When a vacuum-separated Hf₀.₅Zr₀.₅O₂ (100) slab containing 8 cation planes and constructed from the antipolar orthorhombic structure (space group Pbca) (indices based on a 10.0 × 5.2 × 5.1 Å unit cell, layered Hf/Zr ordering, bare surfaces) is calculated with one-shot HSE06 on r2SCAN+rVV10 orbitals and geometries (remark: not checked against measurements; the k-mesh can miss a band edge), the ionisation energy (mean of both faces) is 8.15 eV, the electron affinity (mean of both faces) is 2.81 eV and the calculated band gap (counting any surface states) is 5.33 eV.

When an m-HfO₂ (001) slab in vacuum (P21/c, 6 cation layers) (1x2 slab supercell without adsorbates) is calculated with HSE06 on r2SCAN+rVV10 geometries (remark: not checked against measurements; the k-mesh can miss a band edge), the ionisation energy (mean of both faces) is 8.77 eV, the electron affinity (mean of both faces) is 3.01 eV and the calculated band gap (counting any surface states) is 5.76 eV.

We ran r2SCAN+rVV10 on an unsupported (101) nanosheet comprising 3 cationic layers of t-ZrO₂ (P42/nmc) (orientation given for a 3.6 × 3.6 × 5.2 Å bulk cell, each surface carrying 4 adsorbed H₂O per 45 Å²) (remark: not checked against measurements; sensitive to the arrangement of H; the k-mesh can miss a band edge) and found that its ionisation energy (mean of both faces) is 5.99 eV, its electron affinity (mean of both faces) is 1.08 eV and its calculated band gap (counting any surface states) is 4.91 eV.